{"compound": "melt-quenched amorphous Si25.4Sr6.6Y4.8O60N3.2", "method": "r2SCAN", "remark": "a learned potential made the glass", "calculated gap with tail states [eV]": 4.091}
{"compound": "melt-quenched amorphous Si30.2Ta5.3O45.8N18.7", "method": "HSE06", "remark": "a learned potential made the glass", "calculated gap with tail states [eV]": 3.830}
{"compound": "amorphous Si62Mg31Ti7 oxide", "method": "HSE06", "remark": "a learned potential made the glass", "calculated gap with tail states [eV]": 4.706}
{"compound": "amorphous Si73Ta27 oxide", "method": "HSE06", "remark": "a learned potential made the glass", "calculated gap with tail states [eV]": 5.049}
{"compound": "melt-quenched amorphous Si18.5La11Sc8.3O54.7N7.5", "method": "r2SCAN", "remark": "a learned potential made the glass", "calculated gap with tail states [eV]": 3.810}
{"compound": "amorphous Al61Si21Y13Ti5 oxide", "method": "HSE06", "remark": "a learned potential made the glass", "calculated gap with tail states [eV]": 5.119}
{"compound": "melt-quenched amorphous Al/Ti-doped SiO2 (11 cation % Al and 5 cation % Ti)", "method": "HSE06", "remark": "a learned potential made the glass", "calculated gap with tail states [eV]": 4.852}
{"compound": "amorphous Si59Al41 oxynitride with 17% N", "method": "HSE06", "remark": "a learned potential made the glass", "calculated gap with tail states [eV]": 4.628}
{"compound": "melt-quenched amorphous Al-Y-Si-O (cation ratio Al:Y:Si = 49:42:9)", "method": "HSE06", "remark": "a learned potential made the glass", "calculated gap with tail states [eV]": 5.298}
{"compound": "amorphous Si95Sc5 oxynitride with 12% N", "method": "HSE06", "remark": "a learned potential made the glass", "calculated gap with tail states [eV]": 5.337}
{"compound": "amorphous Si40La37Al23 oxynitride with 20% N", "method": "HSE06", "remark": "a learned potential made the glass", "calculated gap with tail states [eV]": 4.330}
{"compound": "melt-quenched amorphous Si21.6Al8Ta5.2O58.6N6.5", "method": "HSE06", "remark": "a learned potential made the glass", "calculated gap with tail states [eV]": 4.207}
{"compound": "melt-quenched amorphous Mg27.7Si15.6O52.1N4.5", "method": "HSE06", "remark": "a learned potential made the glass", "calculated gap with tail states [eV]": 4.427}
{"compound": "amorphous Si50La30Ta20 oxide", "method": "HSE06", "remark": "a learned potential made the glass", "calculated gap with tail states [eV]": 5.312}
{"compound": "melt-quenched amorphous Si18.4Ta11.6Al6.1O41.5N22.3", "method": "HSE06", "remark": "a learned potential made the glass", "calculated gap with tail states [eV]": 3.209}
{"compound": "amorphous Al46Si45Ta9 oxide", "method": "HSE06", "remark": "a learned potential made the glass", "calculated gap with tail states [eV]": 5.297}